formula & symmetry & system & functional & remark & energy of substitution [eV] \\
\hline
YSc2N3 & P2/m & C_N defect (site 4 of 4), 1/12 substitution & MACE-MPA-0+D3(BJ) (machine-learned potential) & - & 3.6 \\
Cs2ClBr & R-3m & I substituting for Br, 1 in 7 & PBEsol+D3(BJ) & doubtful: it includes the strain energy of another functional's geometry & 0.5 \\
ZnSnPAs & Pmm2 & Cd_Zn defect, 1/8 substitution & GGA-PBE & - & 0.4 \\
Zn2SSe & P63mc & Al_Zn defect (next to 1 S and 3 Se), 1/16 substitution & PET-OMat-S (machine-learned potential) & - & 0.2 \\
AlBP2 & C2/m & S_P defect (next to 1 Al, 2 B and 1 P), 1/24 substitution & DFT-LDA & doubtful: it includes the strain energy of another functional's geometry & 0.7 \\
In3B2AlSb6 & P2 & Sn substituting for Sb (next to 1 B), 1 in 12 & r²SCAN & - & 0.6 \\
WMoS3Te & P3m1 & Sb_Te defect, 1/4 substitution & PET-OMat-S+D3(BJ) (machine-learned potential) & - & 0.5 \\
Ge5Si5C2 & Pm & Ga_Ge defect (site 2 of 5), 1/20 substitution & GGA-PBEsol & doubtful & 0.4 \\